Calculated properties

r²SCAN predicts that orthorhombic lanthanum yttrium oxide (at 9 GPa) has a distance from lanthanum to the furthest atom in its first coordination sphere of 2.754 Å and a change in cell volume of -5.419 %.

r²SCAN gives La6As2SbBi3 (C2/m) (at 6 GPa) a distance from lanthanum to the furthest atom in its first coordination sphere of 3.237 Å and a change in cell volume of -8.456 %.

r²SCAN gives K2Li4LaAcAs4 (C2/m) (+0.5% biaxial strain in the (001) plane) a distance from lanthanum to the furthest atom in its first coordination sphere of 3.406 Å and an out-of-plane strain normal to (001) of -0.232 %.

r²SCAN gives lanthanum diselenide (LaSe2) (Immm) (+0.75% biaxial strain in the (010) plane) a distance from lanthanum to the furthest atom in its first coordination sphere of 3.276 Å and an out-of-plane strain normal to (010) of -0.506 %.

r²SCAN predicts that Na2La4Ta2S11O (P1) (at 3 GPa) has a distance from lanthanum to the furthest atom in its first coordination sphere of 3.236 Å and a change in cell volume of -5.130 %.

HSE06 predicts that Ba2LaTaO6 (C2/m) (at 2.5 GPa) has a distance from lanthanum to the furthest atom in its first coordination sphere of 2.375 Å and a change in cell volume of -1.816 %.

r²SCAN gives double perovskite NaLa2TaO6 (+3% uniaxial strain along [100]) a distance from lanthanum to the furthest atom in its first coordination sphere of 2.847 Å and a ⟨ε⊥⟩ of -0.945 %.

r²SCAN gives lanthanum tantalate (LaTaO4) (Cmc21) a distance from lanthanum to the furthest atom in its first coordination sphere of 2.927 Å.

r²SCAN gives La2Rh2Ag (P2/m) (+2.4% biaxial strain in the (001) plane) a distance from lanthanum to the furthest atom in its first coordination sphere of 2.926 Å and an out-of-plane strain normal to (001) of -2.090 %.

HSE06 gives LaAuSe2 (Pnnm) (-4.5% biaxial strain in the (010) plane) a distance from lanthanum to the furthest atom in its first coordination sphere of 3.073 Å and an out-of-plane strain normal to (010) of 5.900 %.